{"compound": "CH2CCHC adsorbed on Ru(10-15)", "method": "rev-vdW-DF2", "shortest adsorbate-to-substrate C–Ru bond distance [angstrom]": 1.99, "longest C–C bond in the adsorbed species [angstrom]": 1.44, "maximum C-H bond length within the adsorbate [angstrom]": 1.10}